Simulation summary

crystal, system, functional, remark, result
the aqueous oxidation of the Si-Si bond of SiF3-SiH3 (a cluster model of silicon) by ClO⁻, "3 further explicit waters, etchant at 1 mol/L, a second alternative to the lowest path found, multistep oxidation", ωB97M-V/C-PCM//B3LYP-D4, "this method missed its lab check; rough, as a constrained structure stands in for a saddle; only the oxidant's O transfer was searched, and its Cl transfer may be much faster", Gibbs free energy barrier at 25 °C (largest rise from the reactants or any preceding minimum) 63.4 kJ mol⁻¹
"hydrolysis of the silicon-oxygen (Si-O) bond of the SiO2 model cluster Si(OSiH3)3-OH in water, promoted by ethanoic acid", "3 further explicit waters, etchant at 1 mol/L, an alternative to the lowest path found, associative path", r²SCAN-D4/SMD//B3LYP-D4, this method missed its lab check, Gibbs free energy barrier at 25 °C (largest rise from the reactants or any preceding minimum) 61.7 kJ mol⁻¹
OH⁻-induced Si-O bond cleavage of the Si(CH2OH)(OH)2-OSiH3 cluster (low-k film or silane monolayer model) in aqueous solution, "3 further explicit waters, etchant at 1 mol/L, associative path", PBE0-D3(BJ)/SMD//B3LYP-D4, this method missed its lab check, Gibbs free energy barrier at 25 °C (largest rise from the reactants or any preceding minimum) 52.7 kJ mol⁻¹; log10 of the Eyring rate constant per bond (s⁻¹) at 25 °C and 1 M etchant 3.6
neutral Si–O bond hydrolysis in SiF3–OSiH3 (SiO2 cluster model) in water, "no further explicit waters, etchant at 1 mol/L, associative path", PBE0-D3(BJ)/SMD//B3LYP-D4, this method missed its lab check, Gibbs free energy barrier at 25 °C (largest rise from the reactants or any preceding minimum) 108.1 kJ mol⁻¹; log10(k_Eyring/s⁻¹) per bond at 25 °C in pure water -6.2
aqueous oxidation of the Si-Si bond of Si(OH)3-SiH2BH3⁻ (a cluster model of boron-doped silicon) by H2O2, "3 further explicit waters, etchant at 1 mol/L, one-step oxidation", PBE0-D3(BJ)/SMD//B3LYP-D4, this method missed its lab check, Gibbs free energy barrier at 25 °C (largest rise from the reactants or any preceding minimum) 107.7 kJ mol⁻¹; log10 of the Eyring rate constant per bond (s⁻¹) at 25 °C and 1 M etchant -6.1
Ge–O bond-breaking reaction Ge(OH)3-OSiH3 + F⁻ in water (SiGe oxide cluster model), "4 further explicit waters, etchant at 1 mol/L, associative path", r²SCAN-D4/SMD//B3LYP-D4, this method missed its lab check, Gibbs free energy barrier at 25 °C (largest rise from the reactants or any preceding minimum) 50.7 kJ mol⁻¹; log10 of the Eyring rate constant per bond (s⁻¹) at 25 °C and 1 M etchant 3.9
"aqueous Si-Si bond cleavage of Si(OH)2-Si by water with NH3 assisting, ten-atom silicon cage capped with H, edge site, as on the (100) face (cluster model)", "3 further explicit waters, etchant at 1 mol/L, associative path", r²SCAN-D4/SMD//B3LYP-D4, this method missed its lab check, Gibbs free energy barrier at 25 °C (largest rise from the reactants or any preceding minimum) 40.8 kJ mol⁻¹; log10 of the Eyring rate constant per bond (s⁻¹) at 25 °C and 1 M etchant 5.7
"aqueous Si-Si bond cleavage of SiH2-Si by water with NH3 assisting, ten-atom silicon cage capped with H, edge site, as on the (100) face (cluster model)", "3 further explicit waters, etchant at 1 mol/L, direct path with no adduct", ωB97M-V/SMD//B3LYP-D4, this method missed its lab check, Gibbs free energy barrier at 25 °C (largest rise from the reactants or any preceding minimum) 74.1 kJ mol⁻¹; log10 of the Eyring rate constant per bond (s⁻¹) at 25 °C and 1 M etchant -0.2; log_10 of the per-bond second-order Eyring rate constant (M⁻¹ s⁻¹) at 25 °C in the dilute limit -0.2
Ge-Ge bond breaking by HF in aqueous germanium etching (cluster model GeH2(GeH3)-GeH3), "2 further explicit waters, etchant at 1 mol/L, direct path with no adduct", r²SCAN-D4/SMD//B3LYP-D4, this method missed its lab check; ωB97M-V's barriers for Ge and SiGe are far above those from measured etch rates, Gibbs free energy barrier at 25 °C (largest rise from the reactants or any preceding minimum) 164.3 kJ mol⁻¹; log10 of the Eyring rate constant per bond (s⁻¹) at 25 °C and 1 M etchant -16.0
"SiF3-C2H5 cluster (modelling a low-k film, as deposited or after a plasma) undergoing Si-C bond cleavage by HF2⁻ in water", "3 further explicit waters, etchant at 1 mol/L, associative path", ωB97M-V/C-PCM//B3LYP-D4, this method missed its lab check, Gibbs free energy barrier at 25 °C (largest rise from the reactants or any preceding minimum) 116.9 kJ mol⁻¹; log10 of the Eyring rate constant per bond (s⁻¹) at 25 °C and 1 M etchant -7.7
"acidic Hf–O hydrolysis (cluster: Hf(OH)3-OHf(OH)3, model for: HfO2, etchant: aq. H3O⁺)", "4 further explicit waters, etchant at 1 mol/L, hydrolysis", ωB97M-V/C-PCM//B3LYP-D4, "this method missed its lab check; the metal has fewer neighbors than in many solids, so may react far more easily than its film; the metal may hold too few waters; ωB97M-V's barriers on metals are below measured ones; forms with a further bridge, which can be much lower, were left out", Gibbs free energy barrier at 25 °C (largest rise from the reactants or any preceding minimum) 68.2 kJ mol⁻¹; log10 of the Eyring rate constant per bond (s⁻¹) at 25 °C and 1 M etchant 0.8
reaction of H2O2 with In(OH)F(H2O)–OIn(OH)2(H2O) (model compound for In2O3) in water that cleaves the In–O linkage but not the reagent's O–O bond, "3 further explicit waters, etchant at 1 mol/L, an alternative to the lowest path found, a path on which the metal first binds the new group", ωB97M-V/C-PCM//B3LYP-D4, "this method missed its lab check; the metal has fewer neighbors than in many solids, so may react far more easily than its film; the metal may hold too few waters; ωB97M-V's barriers on metals are below measured ones; forms with a further bridge, which can be much lower, were left out", Gibbs free energy barrier at 25 °C (largest rise from the reactants or any preceding minimum) 45.8 kJ mol⁻¹
reaction of Y(OH)2(H2O)–OY(OH)2(H2O) (model compound for Y2O3) with HF and the H3O⁺ ion that cleaves the Y–O linkage in water, "3 further explicit waters, etchant at 1 mol/L, its parts already together, a path on which the metal first binds the new group", PBE0-D3(BJ)/SMD//B3LYP-D4, "this method missed its lab check; the metal has fewer neighbors than in many solids, so may react far more easily than its film; the metal may hold too few waters; ωB97M-V's barriers on metals are below measured ones; forms with a further bridge, which can be much lower, were left out", Gibbs free energy barrier at 25 °C (largest rise from the reactants or any preceding minimum) 42.5 kJ mol⁻¹; log10(k_Eyring/s⁻¹) per bond at 25 °C with 1 mol/L pre-associated etchant 5.3
"breaking of the boron–oxygen bond of B(OH)2–OSi(OH)3, a molecular model of borosilicate glass, by HF together with the H3O⁺ ion in water", "3 further explicit waters, etchant at 1 mol/L, its parts already together, a second alternative to the lowest path found, associative path", r²SCAN-D4/SMD//B3LYP-D4, this method missed its lab check, Gibbs free energy barrier at 25 °C (largest rise from the reactants or any preceding minimum) 43.4 kJ mol⁻¹
neutral Si–O bond hydrolysis in Si(OSiH3)F2–OSiH3 (SiO2 cluster model) in water, "no further explicit waters, etchant at 1 mol/L, direct path with no adduct", PBE0-D3(BJ)/SMD//B3LYP-D4, this method missed its lab check, Gibbs free energy barrier at 25 °C (largest rise from the reactants or any preceding minimum) 123.1 kJ mol⁻¹; log10(k_Eyring/s⁻¹) per bond at 25 °C in pure water -8.8
the aqueous cleavage of the Si-Ge bond of Si(OH)3-Ge(GeH3)3 (a cluster model of SiGe) by water, "3 further explicit waters, in pure water, an alternative to the lowest path found, associative path", PBE0-D3(BJ)/SMD//B3LYP-D4, this method missed its lab check; ωB97M-V's barriers for Ge and SiGe are far above those from measured etch rates, Gibbs free energy barrier at 25 °C (largest rise from the reactants or any preceding minimum) 66.6 kJ mol⁻¹
aqueous Si-O scission with OH⁻ as the etching species (Si(OSiH3)F2-OSiH3 cluster for SiO2), "4 further explicit waters, etchant at 1 mol/L, associative path", ωB97M-V/SMD//B3LYP-D4, this method missed its lab check, Gibbs free energy barrier at 25 °C (largest rise from the reactants or any preceding minimum) 67.5 kJ mol⁻¹; log10 of the Eyring rate constant per bond (s⁻¹) at 25 °C and 1 M etchant 1.0
reaction of H2O2 with Sn(OH)3–OSn(OH)3 (model compound for SnO2) in water that cleaves the Sn–O linkage but not the reagent's O–O bond, "3 further explicit waters, etchant at 1 mol/L, a path on which the metal first binds the new group", r²SCAN-D4/SMD//B3LYP-D4, "this method missed its lab check; the metal has fewer neighbors than in many solids, so may react far more easily than its film; the metal may hold too few waters; ωB97M-V's barriers on metals are below measured ones; forms with a further bridge, which can be much lower, were left out", Gibbs free energy barrier at 25 °C (largest rise from the reactants or any preceding minimum) 39.8 kJ mol⁻¹; log10 of the Eyring rate constant per bond (s⁻¹) at 25 °C and 1 M etchant 5.8
aqueous-phase scission of the silicon–oxygen bond in Si(OH)3-OSi(OH)3 (a molecular model for SiO2) by HF, "1 further explicit water, etchant at 1 mol/L, an alternative to the lowest path found, associative path", LC-ωPBE-D3(BJ)/SMD//B3LYP-D4, this method missed its lab check, Gibbs free energy barrier at 25 °C (largest rise from the reactants or any preceding minimum) 77.2 kJ mol⁻¹
"aqueous cleavage of the Ga-O bond of Ga(OH)2(H2O)-OIn(OH)2(H2O) (a cluster model of an oxide of In, Ga, Zn or Sn, such as IGZO or ITO) by HF2⁻", "3 further explicit waters, etchant at 1 mol/L, a path on which the metal first binds the new group", ωB97M-V/C-PCM//B3LYP-D4, "this method missed its lab check; rough, as its top isn't a saddle; the metal has fewer neighbors than in many solids, so may react far more easily than its film; the metal may hold too few waters; ωB97M-V's barriers on metals are below measured ones; forms with a further bridge, which can be much lower, were left out", Gibbs free energy barrier at 25 °C (largest rise from the reactants or any preceding minimum) 32.4 kJ mol⁻¹; log10 of the Eyring rate constant per bond (s⁻¹) at 25 °C and 1 M etchant 7.1
the aqueous oxidation of the Si-Si bond of SiH(OH)-SiH2 in the ring SiH(OH)(SiH2)5 (a cluster model of amorphous silicon) by HO2⁻, "3 further explicit waters, etchant at 1 mol/L, multistep oxidation", PBE0-D3(BJ)/SMD//B3LYP-D4, this method missed its lab check, Gibbs free energy barrier at 25 °C (largest rise from the reactants or any preceding minimum) 41.4 kJ mol⁻¹; log10 of the Eyring rate constant per bond (s⁻¹) at 25 °C and 1 M etchant 5.5
Si–Si bond scission by HF2⁻ in water for the silicon model cluster SiH(SiH3)2–SiH3, "1 further explicit water, etchant at 1 mol/L, associative path", LC-ωPBE-D3(BJ)/SMD//B3LYP-D4, "this method missed its lab check; rough, as its top isn't a saddle; with so few waters the barrier may be far off", Gibbs free energy barrier at 25 °C (largest rise from the reactants or any preceding minimum) 140.0 kJ mol⁻¹; log10 of the Eyring rate constant per bond (s⁻¹) at 25 °C and 1 M etchant -11.7
aqueous cleavage of the Si-O bond of Si(CH3)2-O in the ring Si(CH3)2O(SiH2O)3 (a cluster model of a low-k organosilicate) by OH⁻, "3 further explicit waters, etchant at 1 mol/L, associative path", r²SCAN-D4/SMD//B3LYP-D4, this method missed its lab check, Gibbs free energy barrier at 25 °C (largest rise from the reactants or any preceding minimum) 65.5 kJ mol⁻¹; log10 of the Eyring rate constant per bond (s⁻¹) at 25 °C and 1 M etchant 1.3
Si–N bond rupture upon H3PO4 attack on the silicon nitride model compound SiF3-NHSiH3 in aqueous media, "no further explicit waters, etchant at 1 mol/L, associative path", r²SCAN-D4/SMD//B3LYP-D4, this method missed its lab check; ωB97M-V's Si-N barriers are far below those from measured etch rates, Gibbs free energy barrier at 25 °C (largest rise from the reactants or any preceding minimum) 34.4 kJ mol⁻¹; log10 of the Eyring rate constant per bond (s⁻¹) at 25 °C and 1 M etchant 6.8
H3PO4-aided aqueous reaction of water with the SiGe model cluster SiH(GeH3)(OH)-GeH3 that breaks the Si–Ge bond, "3 further explicit waters, etchant at 1 mol/L, direct path with no adduct", LC-ωPBE-D3(BJ)/SMD//B3LYP-D4, this method missed its lab check; ωB97M-V's barriers for Ge and SiGe are far above those from measured etch rates, Gibbs free energy barrier at 25 °C (largest rise from the reactants or any preceding minimum) 109.7 kJ mol⁻¹; log10 of the Eyring rate constant per bond (s⁻¹) at 25 °C and 1 M etchant -6.4
Ge–N bond scission in GeF3-NHGe(OH)3 (oxidized Ge nitride surface cluster) by aqueous HF in the presence of H3O⁺, "3 further explicit waters, etchant at 1 mol/L, its parts already together, associative path", ωB97M-V/C-PCM//B3LYP-D4, "this method missed its lab check; rough, as its top isn't a saddle", Gibbs free energy barrier at 25 °C (largest rise from the reactants or any preceding minimum) 42.9 kJ mol⁻¹; log10(k_Eyring/s⁻¹) per bond at 25 °C with 1 mol/L pre-associated etchant 5.3
Si–N bond rupture upon HF attack on the silicon nitride model compound Si(NH2)2(OH)-NHSiH3 in aqueous media, "6 further explicit waters, etchant at 1 mol/L, associative path", PBE0-D3(BJ)/SMD//B3LYP-D4, "this method missed its lab check; probably overstates the barrier, as another protonated group would leave first; ωB97M-V's Si-N barriers are far below those from measured etch rates", Gibbs free energy barrier at 25 °C (largest rise from the reactants or any preceding minimum) 41.3 kJ mol⁻¹; log10 of the Eyring rate constant per bond (s⁻¹) at 25 °C and 1 M etchant 5.6
the aqueous cleavage of the Si-O bond of Si(CH3)2-O in the ring Si(CH3)2O(SiH2O)3 (a cluster model of a low-k organosilicate) by HF2⁻, "3 further explicit waters, etchant at 1 mol/L, associative path", PBE0-D3(BJ)/SMD//B3LYP-D4, this method missed its lab check, Gibbs free energy barrier at 25 °C (largest rise from the reactants or any preceding minimum) 79.6 kJ mol⁻¹; log10 of the Eyring rate constant per bond (s⁻¹) at 25 °C and 1 M etchant -1.2
the aqueous cleavage of the Si-O bond of Si(CH3)(OH)2-OH (a cluster model of a low-k organosilicate) by OH⁻, "3 further explicit waters, etchant at 1 mol/L, associative path", ωB97M-V/C-PCM//B3LYP-D4, this method missed its lab check, Gibbs free energy barrier at 25 °C (largest rise from the reactants or any preceding minimum) 50.2 kJ mol⁻¹; log10 of the Eyring rate constant per bond (s⁻¹) at 25 °C and 1 M etchant 4.0
the aqueous cleavage of the Si-Si bond of Si(OH)3-SiH2F (a cluster model of silicon) by HF, "3 further explicit waters, etchant at 1 mol/L, an alternative to the lowest path found, associative path", PBE0-D3(BJ)/SMD//B3LYP-D4, this method missed its lab check, Gibbs free energy barrier at 25 °C (largest rise from the reactants or any preceding minimum) 79.1 kJ mol⁻¹
aqueous cleavage of the Si-C bond of Si(OH)2F-CH2SiH3 (a cluster model of SiC or SiCO) by HF with H3O⁺, "3 further explicit waters, etchant at 1 mol/L, its parts already together, an alternative to the lowest path found, associative path", r²SCAN-D4/SMD//B3LYP-D4, this method missed its lab check, Gibbs free energy barrier at 25 °C (largest rise from the reactants or any preceding minimum) 139.5 kJ mol⁻¹
"SiF3-CF3 cluster (modelling a low-k film, as deposited or after a plasma) undergoing Si-C bond cleavage by HF2⁻ in water", "3 further explicit waters, etchant at 1 mol/L, associative path", ωB97M-V/SMD//B3LYP-D4, this method missed its lab check, Gibbs free energy barrier at 25 °C (largest rise from the reactants or any preceding minimum) 106.5 kJ mol⁻¹; log10 of the Eyring rate constant per bond (s⁻¹) at 25 °C and 1 M etchant -5.9